DFT results

Q: What does HSE06 give for InNbO4 (C2/c)?
A: The average distance from In to its 8 nearest neighbors is 2.338 Å.

Task: estimate the r2SCAN result for monoclinic Mn2Co8Al3In3 (Pm).
Answer: average distance from In to its 8 nearest neighbors 2.596 Å and average distance from Al to its 8 nearest neighbors 2.542 Å

Task: estimate the PBEsol result for monoclinic Mn4Pd8MgInBi2 (C2/m).
Answer: average distance from In to its 8 nearest neighbors 2.745 Å and average distance from Mg to its 8 nearest neighbors 2.685 Å

Q: What does r2SCAN give for monoclinic HgIn2PbBr4 (C2/m)?
A: The average distance from In to its 8 nearest neighbors is 3.350 Å.

Task: estimate the PBEsol result for orthorhombic Fe8InGaAl6 (Fmmm).
Answer: average distance from In to its 8 nearest neighbors 2.531 Å

Task: estimate the PBEsol result for monoclinic Au7CdInGa2 (C2).
Answer: average distance from In to its 8 nearest neighbors 3.001 Å and average distance from Cd to its 8 nearest neighbors 2.927 Å

Task: estimate the r2SCAN result for Y4In2O (P21/m).
Answer: average distance from In to its 8 nearest neighbors 3.273 Å

Q: What does r2SCAN give for orthorhombic Co6Fe3AlIn2 (Immm)?
A: The average distance from In to its 8 nearest neighbors is 2.572 Å.